| Compound | Symmetry | Method | Unscreened Drude plasma energy [eV] | Minimum unscreened plasma energy over polarizations [eV] | Lowest plasmon energy [eV] | Total solar absorptance of an opaque surface [%] | T_vis of a 10 nm film [%] | Energy width ΔE of the hyperbolic window [eV] |
|---|---|---|---|---|---|---|---|---|
| ScSi2 | C2/m | DFT-r2SCAN | 2.69 | 2.46 | 16.81 | 44 | 22 | 0.00 |